DFT results

## molybdenum diselenide [P42/mnm]
r2SCAN results
density of electronic states g(E) within roughly 0.2 eV on either side of the Fermi level: 0.672 states/eV per atom